We ran GGA-PBEsol on a (110)-oriented surface of chalcopyrite ZnSnAs2 (d_slab = 6.2 Å) and found that its surface energy γ is 0.7 J/m2.